DFT results

According to CCSD(T) with measured sublimation enthalpies, the reaction Ru(CH3)Cp(CO)2(g) + 14 N2O(g) → Ru(s) + 8 CO2(g) + 4 H2(g) + 14 N2(g) has a change in enthalpy on reaction, ΔH, at 298 K of -42.84 eV. At the ωB97M(2) with measured sublimation enthalpies and rev-vdW-DF2's formation energy of the solid level, the reaction MoO2Br2(g) + 5 SiH2I2(g) → MoSi2(s) + SiBr2(g) + 2 SiO(g) + 5 H2(g) + 5 I2(g) (remark: the same calculation in ωB97M-V missed its lab check) shows a change in enthalpy on reaction, ΔH, at 298 K of 8.09 eV. According to ωB97M-V with measured sublimation enthalpies, the reaction Mo(PF3)6(g) + 18 CH3CH(CH3)OH(g) → Mo(s) + 18 CH3C(CH3)O(g) + 6 PH3(g) + 18 HF(g) (remark: this method missed its lab check) has a change in enthalpy on reaction, ΔH, at 298 K of 22.30 eV. At the ωB97M(2) with measured sublimation enthalpies and rev-vdW-DF2's formation energy of the solid level, the reaction Co(acac)3(g) + 2 SiCl4(g) + 5/2 H2(g) → CoSi2(s) + 2 CH2CO(g) + 7/2 C2H4(g) + 4 CO(g) + 8 HCl(g) (acac: acetylacetonate) (remark: the same calculation in ωB97M-V missed its lab check) shows a change in enthalpy on reaction, ΔH, at 298 K of 13.59 eV. According to CCSD(T) with measured sublimation enthalpies, the reaction Rh(acac)(CO)2(g) → Rh(s) + 3/2 C2H2(g) + 4 CO(g) + 2 H2(g) (acac: acetylacetonate) has a change in enthalpy on reaction, ΔH, at 298 K of 5.59 eV. At the ωB97M-V with measured sublimation enthalpies level, the net reaction TaBr5(gas) + 5 Al(CH3)3(gas) → Ta(solid) + 5 Al(CH3)2Br(gas) + 5 CH3(gas) (remark: this method missed its lab check) shows a change in enthalpy on reaction, ΔH, at 298 K of 5.74 eV. According to ωB97M(2) with measured sublimation enthalpies, the reaction Ni(CH2CHCH2)2(g) → Ni(s) + 3 C2H2(g) + 2 H2(g) (remark: the same calculation in ωB97M-V missed its lab check) has a change in enthalpy on reaction, ΔH, at 298 K of 6.44 eV. According to ωB97M(2) with measured sublimation enthalpies and rev-vdW-DF2's formation energy of the solid, the reaction Ta((CH3)3CN)(N(CH3)2)3(g) + 2 SiH2I2(g) → TaSi2(s) + CH3C(CH2)CH3(g) + 2 CH3NCH2(g) + 2 HCN(g) + 7/2 H2(g) + 4 HI(g) (remark: the same calculation in ωB97M-V missed its lab check) has a change in enthalpy on reaction, ΔH, at 298 K of 8.16 eV. According to ωB97M(2) with measured sublimation enthalpies and rev-vdW-DF2's formation energy of the solid, the reaction Ta((CH3)3CN)(N(CH3)2)3(g) + 6 Al(CH3CH(CH2)CH3)3(g) → Al3Ta(s) + 3 Al(CH3CH(CH2)CH3)2(N(CH3)2)(g) + (CH3)3CNH2(g) + 5 CH3CH(CH3)CH3(g) + 7 CH3C(CH2)CH3(g) (remark: the same calculation in ωB97M-V missed its lab check) has a change in enthalpy on reaction, ΔH, at 298 K of 0.15 eV. At the ωB97M-V with measured sublimation enthalpies and rev-vdW-DF2's formation energy of the solid level, the reaction NiCp(NO)(g) + 2 SiH3CH3(g) → NiSi2(s) + CpH(g) + 3/2 H2(g) + NO(g) + 2 CH4(g) (remark: this method missed its lab check) shows a change in enthalpy on reaction, ΔH, at 298 K of -2.27 eV. At the CCSD(T) with measured sublimation enthalpies and rev-vdW-DF2's formation energy of the solid level, the reaction 3 Rh(C2H4)2Cp(g) + 4/3 Si3H8(g) → Rh3Si4(s) + 3 CpH(g) + 6 C2H4(g) + 23/6 H2(g) shows a change in enthalpy on reaction, ΔH, at 298 K of -5.76 eV. According to ωB97M(2) with measured sublimation enthalpies, the overall reaction IrH(PF3)4(g) + (1/4)HCHO(g) → Ir(s) + 4PF3(g) + (1/4)CH4(g) + (1/4)H2O(g) (remark: the same calculation in ωB97M-V missed its lab check) has a change in enthalpy on reaction, ΔH, at 298 K of 2.53 eV.